Computed values

Compound; Space group; Method; Energy of formation [eV per atom]
ordered Sn0.25Si0.75O2; Pmm2; DFT-PBE; -2.2
Ge2SeTe; P4/mmm; DFT (LDA); -0.1
Rb4EuMg3F12; R-3m; PBE+U; -3.5
Cu3TaSe2S2; Cmm2; PET-MAD-S 1.6 (machine-learned potential); -0.7